DFT results

Q: What does DFT-PBEsol give for a sheet of BiSbTe3 (+3% biaxial strain in its plane)?
A: The mean distance to the nearest neighbour is 3.062 Å, the height between the outermost atoms is 7.192 Å, the shortest distance from Bi to its first shell of neighbours is 3.059 Å and the longest distance from Bi to its first shell of neighbours is 3.239 Å.

Task: estimate the DFT-PBEsol result for a 2D slab of MoSnSe4.
Answer: mean distance to the nearest neighbour 2.553 Å, height between the outermost atoms 3.137 Å, lattice constant a 3.436 Å, lattice constant b 6.846 Å and mean distance from the Mo site to its 6 nearest neighbours 2.531 Å

Task: estimate the PBE+D3(BJ) result for 1T-platinum(IV) selenide (P-3m1, #164) (under biaxial strain of -4.5% in the (0001) plane, other dimensions fixed).
Answer: mean distance to the nearest neighbour 2.482 Å, shortest distance from Se to its first shell of neighbours 2.482 Å and longest distance from Se to its first shell of neighbours 2.482 Å

Q: What does DFT-PBEsol give for a 2D slab of nickelous chloride (biaxially strained in plane by +1.2%)?
A: The mean distance to the nearest neighbour is 2.367 Å, the height between the outermost atoms is 2.547 Å, the shortest distance from Ni to its first shell of neighbours is 2.367 Å and the longest distance from Ni to its first shell of neighbours is 2.367 Å.

Task: estimate the DFT-PBEsol result for gadolinium sesquioxide (P-3m1, #164) (at the lattice parameters of La2O3).
Answer: mean distance to the nearest neighbour 2.414 Å and mean distance from the Gd site to its 7 nearest neighbours 2.506 Å

Task: estimate the DFT (LDA) result for a 2D slab of MnC2N2S2 (at the lattice parameters of CoC2N2S2).
Answer: mean distance to the nearest neighbour 1.405 Å, height between the outermost atoms 2.837 Å and mean distance from the Mn site to its 2 nearest neighbours 1.830 Å

Task: estimate the DFT-PBE result for TaTi2C3 (Immm, #71) (sheared by +4.5% between the [001] and [100] axes).
Answer: mean distance to the nearest neighbour 2.131 Å, shortest distance from Ti to its first shell of neighbours 2.117 Å and longest distance from Ti to its first shell of neighbours 2.249 Å

Q: What does DFT-PBE give for InAlPAs (Pmm2, #25) (at the lattice parameters of InAlPSb)?
A: The mean distance to the nearest neighbour is 2.574 Å and the mean distance from the As site to its 4 nearest neighbours is 2.657 Å.

Task: estimate the DFT-PBEsol result for wurtzite magnesium monoxide (under biaxial strain of +3% in the (11-20) plane, other dimensions fixed).
Answer: mean distance to the nearest neighbour 2.011 Å, shortest distance from Mg to its first shell of neighbours 2.011 Å and longest distance from Mg to its first shell of neighbours 2.024 Å

Task: estimate the DFT-PBEsol result for FeCoSi4 (R-3m, #166) (uniaxial [1-100] strain of +2.4%, laterally clamped).
Answer: mean distance to the nearest neighbour 2.328 Å, shortest distance from Fe to its first shell of neighbours 2.329 Å and longest distance from Fe to its first shell of neighbours 2.339 Å

Q: What does DFT-PBE give for TaW2Mo2C5 (P3m1, #156) (sheared by +1.5% between the [1-100] and [0001] axes)?
A: The mean distance to the nearest neighbour is 2.189 Å, the shortest distance from Mo to its first shell of neighbours is 2.163 Å and the longest distance from Mo to its first shell of neighbours is 2.233 Å.

Task: estimate the DFT-PBE result for L12 PtPd3 (at the lattice parameters of MnPd3).
Answer: mean distance to the nearest neighbour 2.773 Å and mean distance from the Pt site to its 12 nearest neighbours 2.773 Å